Compound & Case & Method & Remark & Electron affinity [eV] \\
\hline
S$_3$SeSn$_2$ & sheet & r²SCAN+rVV10 & doubtful & 5.17 \\